Cu2MgS2 (space group #164)
functional: HSE06, on the structure from HSE06, of the electrons alone
HSE06 refractive index: 2.582
HSE06-calculated refractive-index anisotropy Δn: 0.040

GdO2Rb (space group #166)
functional: r²SCAN
density ρ: 6.44 g cm⁻³
energy relative to competing phases: -113 meV per atom
cohesive energy E_c: 5.48 eV atom⁻¹

AgF8Na2Pb (space group #75)
functional: r²SCAN
E_form: -2.2 eV atom⁻¹

La3Ti2N5Cl2 (space group I4/mmm)
functional: r²SCAN
computed E_g^dir: 1.55 eV

CaMn3C4 (space group P-43m)
functional: r²SCAN
E_form: 0.5 eV atom⁻¹

CoO2Rb (space group #129)
functional: r2SCAN+U+rVV10
largest atom-resolved magnetic moment: 2.68 μB
magnetisation μ_0M: 0.00 T

LiFeVO4 (space group Imma)
functional: r²SCAN
E_form: -2.2 eV atom⁻¹

I4MnTl2 (space group #65)
functional: PBEsol+DMFT at 600 K
share of the density of states projected onto magnetic ions at the poorer edge of that gap: 0.0 %